First-principles data

2H-aluminum monophosphide, Vac<sub>P</sub><sup>×</sup> center, 36-atom supercell
functional: PBEsol
computed E<sub>LUMO</sub> − E<sub>HOMO</sub>: 0.000 eV